Calculated properties

| Crystal | System | Functional | Remark | Result |
|---|---|---|---|---|
| the reaction MoO(NH3)Cl2* → MoO(NH3)Cl* + Cl* on Mo/N-terminated β-Mo2N(001) | - | harmonic transition-state theory on rev-vdW-DF2 | this method missed its lab check on barriers | decadic logarithm of the forward rate coefficient in s⁻¹ at 200 °C 12.6; decadic logarithm of the forward rate coefficient in s⁻¹ at 300 °C 12.6; decadic logarithm of the forward rate coefficient in s⁻¹ at 400 °C 12.6; common logarithm of the rate constant of the back reaction in s⁻¹ per site, at 300 °C and unit coverages 9.2 |
| C2H6* → 2 CH3* on Rh(211) | - | harmonic transition-state theory on r2SCAN+rVV10//rev-vdW-DF2 | the same calculation in rev-vdW-DF2 missed its lab check on barriers; the slab's lower magnetic state isn't used | decadic logarithm of the forward rate coefficient in s⁻¹ at 200 °C -2.8; decadic logarithm of the forward rate coefficient in s⁻¹ at 300 °C -0.2; decadic logarithm of the forward rate coefficient in s⁻¹ at 400 °C 1.7; common logarithm of the rate constant of the back reaction in s⁻¹ per site, at 300 °C and unit coverages -3.9; reactive sticking coefficient at 300 °C (log10) -9.9 |
| decomposition of adsorbed Mo(C2H5)F4 to adsorbed MoF4 and adsorbed C2H5 on the Mo(110) surface | - | harmonic transition-state theory on rev-vdW-DF2 | this method missed its lab check on barriers; DFT didn't follow the whole path | decadic logarithm of the forward rate coefficient in s⁻¹ at 200 °C 10.9; decadic logarithm of the forward rate coefficient in s⁻¹ at 300 °C 11.4; decadic logarithm of the forward rate coefficient in s⁻¹ at 400 °C 11.7; common logarithm of the rate constant of the back reaction in s⁻¹ per site, at 300 °C and unit coverages 4.6 |
| dissociation of adsorbed CH2OH into adsorbed CHOH and H on Ru(0001) | - | harmonic transition-state theory on RPBE//rev-vdW-DF2 | - | decadic logarithm of the forward rate coefficient in s⁻¹ at 200 °C 10.7; decadic logarithm of the forward rate coefficient in s⁻¹ at 300 °C 11.2; decadic logarithm of the forward rate coefficient in s⁻¹ at 400 °C 11.5; common logarithm of the rate constant of the back reaction in s⁻¹ per site, at 300 °C and unit coverages 8.5 |
| dissociation step EtC5H5(ad) → EtC5H4(ad) + H(ad) on the Ir(111) facet | EtCpH: 1-ethylcyclopentadiene | harmonic transition-state theory on optB88-vdW//rev-vdW-DF2 | the same calculation in rev-vdW-DF2 missed its lab check on barriers | decadic logarithm of the forward rate coefficient in s⁻¹ at 200 °C 6.2; decadic logarithm of the forward rate coefficient in s⁻¹ at 300 °C 7.5; decadic logarithm of the forward rate coefficient in s⁻¹ at 400 °C 8.4; common logarithm of the rate constant of the back reaction in s⁻¹ per site, at 300 °C and unit coverages 3.3; reactive sticking coefficient at 300 °C (log10) 0.0 |
| the reaction Rh(CH3CH(CH2)CH3)F3* → Rh(CH3CH(CH2)CH3)F2* + F* on Al/Rh-terminated RhAl(110) | - | harmonic transition-state theory on optB88-vdW//rev-vdW-DF2 | the same calculation in rev-vdW-DF2 missed its lab check on barriers | decadic logarithm of the forward rate coefficient in s⁻¹ at 200 °C 9.8; decadic logarithm of the forward rate coefficient in s⁻¹ at 300 °C 10.4; decadic logarithm of the forward rate coefficient in s⁻¹ at 400 °C 10.9; common logarithm of the rate constant of the back reaction in s⁻¹ per site, at 300 °C and unit coverages 9.3 |
| conversion of adsorbed Ti(NH2)Br3 and adsorbed hydrogen into adsorbed Ti(NH2)Br2 and adsorbed HBr on N/Ti-terminated TiN(100) | - | harmonic transition-state theory on rev-vdW-DF2 | this method missed its lab check on barriers; freeing the products takes more than this barrier; only an estimate, as no saddle converged; a reactant or product has no intact minimum | log10 of the site-normalized forward rate constant in s⁻¹ at unit coverages, 200 °C -7.8; log10 of the site-normalized forward rate constant in s⁻¹ at unit coverages, 300 °C -3.8; log10 of the site-normalized forward rate constant in s⁻¹ at unit coverages, 400 °C -1.0 |
| surface reaction SiHN(C(CH3)(NCH(CH3)2))(CH(CH3)2)(ads) → SiN(C(CH3)(NCH(CH3)2))(CH(CH3)2)(ads) + H(ads) on Co(0001) | - | harmonic transition-state theory on RPBE//rev-vdW-DF2 | - | decadic logarithm of the forward rate coefficient in s⁻¹ at 200 °C -3.4; decadic logarithm of the forward rate coefficient in s⁻¹ at 300 °C -0.7; decadic logarithm of the forward rate coefficient in s⁻¹ at 400 °C 1.3; common logarithm of the rate constant of the back reaction in s⁻¹ per site, at 300 °C and unit coverages -3.8 |